| Compound | Symmetry | Functional | Result |
|---|---|---|---|
| Cs2Cu3SnF12 | P21/c | r2SCAN | mean electron mass 11.00 electron masses |
| cubic AuPt4Ca | F-43m, #216 | r2SCAN | colour CIELAB (L*) 79; colour CIELAB (a*) -2; colour CIELAB (b*) 1; colour CIELAB (C*) 2 |
| monoclinic Sn2Pd2Mg3 | C2/m, #12 | r2SCAN | unscreened plasma energy of free electrons 5.01 eV; least unscreened plasma energy over polarisations 4.32 eV; lowest plasmon 13.34 eV; plasmonic quality −ε1/ε2 at 633 nm 0.15; sunlight absorbed by an opaque piece 39 %; daylight through a 10 nm film 20 % |
| Pd8Ag | I4/mmm | r2SCAN | elastic constant (C11) 258 GPa; elastic constant (C12) 106 GPa; elastic constant (C13) 151 GPa; elastic constant (C33) 210 GPa; elastic constant (C44) 77.5 GPa; elastic constant (C66) 26.8 GPa |
| monoclinic Ir4Y5Si14 | P21/c, #14 | r2SCAN | energy of formation -0.81 eV per atom |
| tetragonal IrCrSrP2 | I-4m2, #119 | r2SCAN | log moment slope with log volume 0.59; hydrostatic bulk modulus 83.8 GPa |
| hexagonal Pt12Sr2Ge7 | P-6, #174 | r2SCAN | mean Bader basin volume (Sr) 16.4 Å³; mean Bader basin volume (Pt) 19.7 Å³; mean Bader basin volume (Ge) 13.1 Å³ |
| tetragonal GaCuSr2O3S | P4/nmm, #129 | r2SCAN | field gradient Vzz (Cu) -0.027 ×10²¹ V/m²; field gradient's asymmetry (Cu) 0.00; quadrupole coupling size (Cu) 0.145 MHz; highest NQR line (Cu) 0.072 MHz; field gradient Vzz (Ga) 1.76 ×10²¹ V/m²; field gradient's asymmetry (Ga) 0.00 |